Formula & System & Method & Isotropic ¹³C hyperfine coupling a [MHz] & Axial ¹³C hyperfine coupling b (A∥ = a + 2b) [MHz] & Net spin on the atom (in its Voronoi cell) [electrons] \\
\hline
diamond (carbon) & substitutional vanadium, charge -1, spin 1, about Td symmetry, nucleus: C with 4 C at 1.52 to 1.54 Å, 5.06 Å from the atom with the most spin, mean of 12 alike & HSE06 & 0.61 & 0.11 & 0.000 \\